With HSE06 hybrid DFT, we obtain for PbRb<sub>2</sub>Se<sub>2</sub> (space group Ibam, no. 72) (at the lattice parameters of Rb<sub>2</sub>PbTe<sub>2</sub>) an effective mass of electrons of 1.24 m0. Calculations on N<sub>8</sub>Sc<sub>3</sub>Ti<sub>5</sub> (space group R-3m, no. 166) ([1-100] axis strained uniaxially by -1%) with r2SCAN meta-GGA yield an average strain perpendicular to the loading direction of 0.213 %. Calculations on CaMgSi<sub>2</sub>Zn (space group I-4m2, no. 119) with r2SCAN meta-GGA yield a crystal density of 3.169 g/cm^3, an average nearest-neighbour interatomic distance of 2.635 Å, a unit-cell edge length a of 4.258 Å, a cell parameter along the c axis of 10.74 Å and a Mg-site bond length averaged over the 4 nearest neighbours of 2.607 Å. Calculations on BrCa<sub>4</sub>ClH<sub>6</sub> (space group C2/m, no. 12) ([010] axis strained uniaxially by +3%) with DFT (PBEsol) yield an effective mass of electrons of 0.57 m0. With vdW-DF, we obtain for AuPd<sub>2</sub>Te<sub>6</sub> (space group P-31m, no. 162) a density of states N(E) averaged over approximately E<sub>F</sub> ± 0.2 eV of 0.528 states/eV per atom. Calculations on Mo<sub>3</sub>N<sub>4</sub>Ti (space group P2/m, no. 10) ((001) plane strained biaxially by +4.5%) with DFT (PBEsol) yield a cell volume per atom of 10.4 Å3/atom. Calculations on Hf6CO2 (space group P-31m) with HSE06 hybrid DFT (remark: without LO-TO splitting) yield a highest optical phonon frequency at Γ of 597 cm⁻¹. With r2SCAN meta-GGA, we obtain for CdMnSi (space group P4/nmm, no. 129) (remark: not the ground state) a transverse sound velocity v<sub>t</sub> of the polycrystalline aggregate of 2.448 km s⁻¹ and an elastic Debye temperature θ<sub>D</sub> of 315.2 K. Calculations on CCl<sub>3</sub>F<sub>3</sub>Ge (space group C2/m, no. 12) (at the lattice parameters of CCl<sub>3</sub>F<sub>3</sub>Si) with B3PW91 yield a theoretical band gap E<sub>g</sub> of 6.68 eV. Calculations on CdMg<sub>3</sub>Te<sub>4</sub> (space group Pmm2, no. 25) with MACE-MPA-0 (machine-learned potential) yield a bulk modulus B<sub>0</sub> of 34 GPa. With DFT-LDA, we obtain for Ba<sub>3</sub>O<sub>8</sub>Sn<sub>2</sub>Sr (space group Amm2, no. 38) (remark: doubtful: it includes the strain energy of another functional's geometry) a formation energy per atom of -2.87 eV atom⁻¹. With DFT (PBEsol), we obtain for GeO<sub>2</sub>S<sub>2</sub>Sr<sub>2</sub> (space group C2/m, no. 12) an elastic Debye temperature θ<sub>D</sub> of 363.5 K. Calculations on 1T-tin diselenide with rev-vdW-DF2 yield a formation energy per atom of -0.34 eV atom⁻¹. When it is measured, the formation enthalpy is -0.4308 eV/atom (298 K). With HSE06 hybrid DFT, we obtain for FeNiSe<sub>4</sub> (space group P2<sub>1</sub>/c, no. 14) a largest single-site spin moment (m<sub>max</sub>) of 1.453 Bohr magnetons. Calculations on FeGa<sub>5</sub>Ta (space group P4/mmm, no. 123) with PET-OMat-S (machine-learned potential) yield a Voigt–Reuss–Hill shear modulus of 54.36 GPa, an aggregate Young's modulus Y (VRH) of 141.0 GPa, an elastic modulus C<sub>11</sub> of 179.7 GPa, an elastic modulus C<sub>12</sub> of 71.44 GPa, an elastic modulus C<sub>13</sub> of 85.03 GPa and an elastic modulus C<sub>33</sub> of 202.9 GPa. With HSE06 hybrid DFT, we obtain for Hg<sub>3</sub>MgSe<sub>3</sub>Te (space group Amm2, no. 38) a theoretical band gap E<sub>g</sub> of 0.43 eV. With DFT (PBEsol), we obtain for Co<sub>2</sub>NbV<sub>3</sub> (space group P4/mmm, no. 123) a crystal density of 7.863 g/cm^3, an average nearest-neighbour interatomic distance of 2.531 Å, a unit-cell edge length a of 2.998 Å, a cell parameter along the c axis of 8.544 Å and a Co-site bond length averaged over the 14 nearest neighbours of 2.691 Å. Calculations on FPoTl<sub>3</sub> (space group Pm-3m, no. 221) with DFT-LDA yield a Voigt–Reuss–Hill shear modulus of 17.02 GPa, an aggregate Young's modulus Y (VRH) of 45.16 GPa, an elastic modulus C<sub>11</sub> of 81.07 GPa, an elastic modulus C<sub>12</sub> of 24.53 GPa, an elastic modulus C<sub>44</sub> of 11.97 GPa and a Poisson's ratio ν<sub>H</sub> in the Hill approximation of 0.327. Calculations on TaPdNi2 (space group P4/mmm) with PET-OMat-S (machine-learned potential) yield a formation energy per atom of -0.22 eV atom⁻¹. With r2SCAN meta-GGA, we obtain for As<sub>4</sub>In<sub>2</sub>MgSn (space group Aem2, no. 39) an effective mass of electrons of 0.04 m0. Calculations on AuNaTe<sub>2</sub> (space group C2/m, no. 12) ((001) plane strained biaxially by +1%) with r2SCAN meta-GGA (remark: doubtful) yield a cell parameter along the c axis of 6.867 Å and an out-of-plane strain ε<sub>⊥</sub> for the (001) orientation of -1.046 %. Calculations on Ni<sub>4</sub>S<sub>4</sub>Ti (space group I-42m, no. 121) with SevenNet-l3i5 (machine-learned potential) yield a cell volume per atom of 15.7 Å3/atom. With DFT (PBEsol), we obtain for BeCd<sub>3</sub>SeTe<sub>3</sub> (space group Amm2, no. 38) a theoretical band gap E<sub>g</sub> of 0.86 eV. With PET-MAD-S 1.6 (machine-learned potential), we obtain for Ga3Al2P4Bi (space group R3m) an elastic modulus C<sub>44</sub> of 35.42 GPa, a Poisson's ratio ν<sub>H</sub> in the Hill approximation of 0.267, a v<sub>L</sub> (polycrystal) of 5.182 km s⁻¹, a transverse sound velocity v<sub>t</sub> of the polycrystalline aggregate of 2.924 km s⁻¹ and an elastic Debye temperature θ<sub>D</sub> of 343.9 K. With r2SCAN meta-GGA, we obtain for BaReF6 (space group R-3) a largest single-site spin moment (m<sub>max</sub>) of 2.422 Bohr magnetons. Calculations on Cl<sub>7</sub>IMo<sub>2</sub>O<sub>2</sub> (space group P1, no. 1) with rev-vdW-DF2 (remark: doubtful) yield a m<sub>h</sub>* (harmonic average over directions) of 2.227 m0. With DFT (PBEsol), we obtain for AlCo<sub>4</sub>Mn<sub>3</sub> (space group Cmcm, no. 63) a formation energy per atom of -0.17 eV atom⁻¹. With PET-OMat-S (machine-learned potential), we obtain for CoFe<sub>2</sub>MnNi<sub>2</sub> (space group P2/m, no. 10) a cell volume per atom of 11.0 Å3/atom. With r2SCAN meta-GGA, we obtain for TaC2 (space group P6/mmm) a cell volume per atom of 9.2 Å3/atom. Calculations on CMoNTa (space group P3m1, no. 156) with r2SCAN meta-GGA yield a crystal density of 11.70 g/cm^3, an average nearest-neighbour interatomic distance of 2.202 Å, a unit-cell edge length a of 2.944 Å, a cell parameter along the c axis of 11.45 Å and a Ta-site bond length averaged over the 6 nearest neighbours of 2.250 Å. With r2SCAN meta-GGA, we obtain for As<sub>2</sub>S<sub>2</sub>Se (space group R-3m, no. 166) an effective mass of electrons of 0.20 m0. With r2SCAN+rVV10, we obtain for CN<sub>4</sub>Si<sub>2</sub> (space group Aea2, no. 41) ([010] axis strained uniaxially by -0.5%) a cell volume per atom of 13.1 Å3/atom.